First-principles data

Q: What does HSE06 on r²SCAN geometries give for an H atom (neighbours Ga at 1.54 Å (which has 3 O), Ga at 2.08 Å (4 O); nearest O at 2.28 and 2.47 Å) at an O vacancy with one H 3.7 Å away (charge 0; as H on metal; the missing O was bonded to 3 Ga; the metals nearest to the vacant site are Ga at 1.7 Å, In at 2.2 Å, In at 2.3 Å, In at 3.0 Å and Ga at 3.4 Å) in amorphous In-Ga-O with In:Ga = 1:2 (remark: not checked against measurements; a learned potential made the glass; this form is never the stable one in HSE06)?
A: The one-third of the trace of the ¹H hyperfine tensor is 8.7 MHz, the principal ¹H hyperfine coupling constant of least magnitude is 7.0 MHz, the ¹H A-tensor principal value (middle by absolute value) is 7.8 MHz and the largest-magnitude principal value of the ¹H hyperfine tensor is 11.1 MHz.

Q: What does HSE06 on r²SCAN geometries give for an H atom (neighbours Zn at 1.63 Å (which has 3 O), Zn at 1.82 Å (3 O); nearest O at 2.77 and 2.79 Å) at an O vacancy holding one H (charge 0; as H on metal; the missing O was bonded to 1 In and 2 Zn; nearest metals Zn at 1.7 Å, Zn at 2.0 Å, In at 2.3 Å, Zn at 3.0 Å and Zn at 3.1 Å) in a-In–Ga–Zn–O with cation ratio In:Ga:Zn = 1:1:2 (remark: not checked against measurements; a learned potential made the glass; this form is never the stable one in HSE06)?
A: The one-third of the trace of the ¹H hyperfine tensor is 35.2 MHz, the principal ¹H hyperfine coupling constant of least magnitude is 32.2 MHz, the ¹H A-tensor principal value (middle by absolute value) is 32.9 MHz and the largest-magnitude principal value of the ¹H hyperfine tensor is 40.3 MHz.

Task: estimate the HSE06 on r²SCAN geometries result for an H atom (neighbours In at 1.88 Å (which has 4 O), In at 2.01 Å (5 O), In at 2.15 Å (5 O); nearest O at 2.45 and 2.54 Å) at an O vacancy with one H 3.5 Å away (charge 0; as H on metal; the missing O was bonded to 3 In; the metals nearest to the vacant site are In at 2.0 Å, In at 2.3 Å, In at 2.5 Å, In at 2.8 Å and Zn at 3.4 Å) in a-In–Ga–Zn–O with cation ratio In:Ga:Zn = 5:1:6 (remark: not checked against measurements; a learned potential made the glass; it may ionize in a larger cell; this form is never the stable one in HSE06).
Answer: one-third of the trace of the ¹H hyperfine tensor 18.7 MHz, principal ¹H hyperfine coupling constant of least magnitude 17.5 MHz, ¹H A-tensor principal value (middle by absolute value) 17.8 MHz and largest-magnitude principal value of the ¹H hyperfine tensor 20.8 MHz

Q: What does r²SCAN give for an H atom (neighbours Zn at 1.58 Å (which has 3 O), Ga at 1.79 Å (4 O); nearest O at 2.34 and 2.59 Å) at an O vacancy holding one H (charge 0; as H on metal; the missing O was bonded to 1 Ga and 3 Zn; nearest metals Zn at 1.8 Å, Ga at 1.9 Å, Zn at 1.9 Å, Zn at 2.0 Å and Zn at 3.7 Å) in amorphous Ga-Zn-O with Ga:Zn = 1:1 (remark: not checked against measurements; a learned potential made the glass; it may ionize in a larger cell; this form is never the stable one in HSE06)?
A: The one-third of the trace of the ¹H hyperfine tensor is 97 MHz, the principal ¹H hyperfine coupling constant of least magnitude is 92.0 MHz, the ¹H A-tensor principal value (middle by absolute value) is 93.0 MHz and the largest-magnitude principal value of the ¹H hyperfine tensor is 106 MHz.